First-principles data

formula & space group & system & theory & cleaving energy [J/m²] \\
\hline
AlGaO3 & R3m & 2D sheet, 2 layers & rev-vdW-DF2 & 0.91 \\